Li2Si3Zn (space group P3m1, #156)
functional: MACE-MPA-0 (machine-learned potential)
lowest optical phonon at the zone centre (negative if imaginary): 124.2 cm⁻¹

C2MoSi (space group P63mc, #186)
functional: PBE
lowest optical phonon at the zone centre (negative if imaginary): 79.42 cm⁻¹

In3Ga2PAs4 (space group Imm2)
functional: PET-OMAD-S (machine-learned potential)
lowest optical phonon at the zone centre (negative if imaginary): 43.00 cm⁻¹

CHfN2Ti2 (space group I4/mmm, #139)
functional: PBEsol
lowest optical phonon at the zone centre (negative if imaginary): 187.5 cm⁻¹

HfTiS4 (space group Pc)
functional: PBE
lowest optical phonon at the zone centre (negative if imaginary): 75.12 cm⁻¹

VNiSi (space group F-43m)
functional: PBE
lowest optical phonon at the zone centre (negative if imaginary): 268.9 cm⁻¹

AgCo (space group P4/nmm, #129)
functional: PBEsol
lowest optical phonon at the zone centre (negative if imaginary): 93.73 cm⁻¹

Al4P3As (space group Cm)
functional: PBEsol
lowest optical phonon at the zone centre (negative if imaginary): 86.14 cm⁻¹
mean electronic relative permittivity: 8.628

GaInSe2 (space group R3m, #160)
functional: PET-OMAD-S+D3(BJ) (machine-learned potential)
lowest optical phonon at the zone centre (negative if imaginary): 27.75 cm⁻¹

CCaO (space group I4mm, #107)
functional: MACE-MPA-0 (machine-learned potential)
lowest optical phonon at the zone centre (negative if imaginary): 114.6 cm⁻¹

CuSe2Zn (space group R3m, #160)
functional: PET-OMAD-S (machine-learned potential)
lowest optical phonon at the zone centre (negative if imaginary): 51.87 cm⁻¹

As4In5P (space group R3m, #160)
functional: SevenNet-l3i5 (machine-learned potential)
lowest optical phonon at the zone centre (negative if imaginary): 32.55 cm⁻¹

HfS2Se2Ti (space group P2/m, #10)
functional: PBE+D3(BJ)
lowest optical phonon at the zone centre (negative if imaginary): 61.54 cm⁻¹

N2NbV (space group P3m1, #156)
functional: PBEsol
lowest optical phonon at the zone centre (negative if imaginary): 116.1 cm⁻¹

AlAs2Ga3Sb2 (space group P3m1, #156)
functional: SevenNet-0+D3(BJ) (machine-learned potential)
lowest optical phonon at the zone centre (negative if imaginary): 31.32 cm⁻¹

Cl4CsK3 (space group R-3m, #166)
functional: PBE
lowest optical phonon at the zone centre (negative if imaginary): 43.04 cm⁻¹

Fe5Ni4Pt (space group Pmmm, #47)
functional: MACE-MPA-0 (machine-learned potential)
lowest optical phonon at the zone centre (negative if imaginary): 49.83 cm⁻¹

As2In3P (space group C2, #5)
functional: LDA
lowest optical phonon at the zone centre (negative if imaginary): 53.51 cm⁻¹

GeIrPtSi (space group P21/m, #11)
functional: PET-OMat-S (machine-learned potential)
lowest optical phonon at the zone centre (negative if imaginary): 66.23 cm⁻¹

As3GaIn4P2 (space group Imm2, #44)
functional: PET-MAD-S 1.6 (machine-learned potential)
lowest optical phonon at the zone centre (negative if imaginary): 47.73 cm⁻¹

Hf2Zr3N5 (space group C2/m)
functional: MACE-MPA-0 (machine-learned potential)
lowest optical phonon at the zone centre (negative if imaginary): 91.66 cm⁻¹

Al2TaTi (space group Pmmm, #47)
functional: MACE-MPA-0 (machine-learned potential)
lowest optical phonon at the zone centre (negative if imaginary): 86.49 cm⁻¹

In2SSe (space group P63mc, #186)
functional: PBE+D3(BJ)
lowest optical phonon at the zone centre (negative if imaginary): 19.75 cm⁻¹

CoNiPd (space group P3m1, #156)
functional: PBEsol
lowest optical phonon at the zone centre (negative if imaginary): 96.28 cm⁻¹

MoN2Ti (space group P-6m2, #187)
functional: PBE
lowest optical phonon at the zone centre (negative if imaginary): 234.1 cm⁻¹

Pb5S4Se (space group C2/m, #12)
functional: PBE
lowest optical phonon at the zone centre (negative if imaginary): 31.64 cm⁻¹

HfN4Zr3 (space group P-6m2, #187)
functional: PET-OMAD-S (machine-learned potential)
lowest optical phonon at the zone centre (negative if imaginary): 103.9 cm⁻¹

CGa2O (space group R3m, #160)
functional: PBEsol
lowest optical phonon at the zone centre (negative if imaginary): 112.4 cm⁻¹

Ge2NiZr (space group Pmn21, #31)
functional: SevenNet-0 (machine-learned potential)
lowest optical phonon at the zone centre (negative if imaginary): 40.51 cm⁻¹

Pb6S3Se2Te (space group C2/m, #12)
functional: PBEsol
lowest optical phonon at the zone centre (negative if imaginary): 31.24 cm⁻¹

CoRuSi2V2 (space group Pmn21, #31)
functional: MACE-MPA-0 (machine-learned potential)
lowest optical phonon at the zone centre (negative if imaginary): 92.42 cm⁻¹

GaInS2 (space group P3m1, #156)
functional: PET-MAD-S 1.6+D3(BJ) (machine-learned potential)
lowest optical phonon at the zone centre (negative if imaginary): 22.94 cm⁻¹